Computed values

Task: estimate the PBEsol result for Rb2Li2MgZnSe4 (C222).
Answer: electron effective mass m* 0.21 m₀

Task: estimate the MS1 result for Sb2SSe2 (C2/m).
Answer: electron effective mass m* 0.17 m₀

Task: estimate the optB86b-vdW result for CdZn₃SeS₂Te (Cm) (remark: doubtful: the gap is so narrow that the bands may be inverted).
Answer: electron effective mass m* 0.09 m₀

Q: What does r²SCAN+rVV10 give for YHBrI (P6₃mc)?
A: The electron effective mass m* is 0.89 m₀.

Task: estimate the r2SCAN result for Ag₂PbGeCl₆ (R3).
Answer: electron effective mass m* 0.94 m₀

Task: estimate the rev-vdW-DF2 result for Ba₄ZnCdAs₄ (Cm).
Answer: electron effective mass m* 0.12 m₀

Task: estimate the r2SCAN result for Sn₂TaSb₃O₁₂ (P1).
Answer: electron effective mass m* 0.51 m₀

Q: What does PBEsol give for ordered ZnSe₀.₂Te₀.₈ (I4̄)?
A: The electron effective mass m* is 0.08 m₀.

Task: estimate the PBEsol+D3 result for Ba4P2IBr (P2/m) (remark: doubtful).
Answer: electron effective mass m* 0.47 m₀

Q: What does r2SCAN give for CaLi₄P₂ (R3̄m)?
A: The electron effective mass m* is 0.45 m₀.

Task: estimate the PBEsol result for Li₂SnI₄ (C2/m).
Answer: electron effective mass m* 0.33 m₀

Q: What does PBEsol give for MgBiO₃ (R3̄)?
A: The electron effective mass m* is 0.68 m₀.

Task: estimate the PBEsol result for CsAlC2O6 (R-3) (remark: doubtful).
Answer: electron effective mass m* 1.53 m₀

Q: What does LDA give for Ca₃BPO₃ (P6₃/mmc)?
A: The electron effective mass m* is 0.29 m₀.

Q: What does r2SCAN give for Sr₄S₃O (C2/m)?
A: The electron effective mass m* is 0.66 m₀.

Task: estimate the r2SCAN result for InGaSSe (C2/m).
Answer: electron effective mass m* 0.28 m₀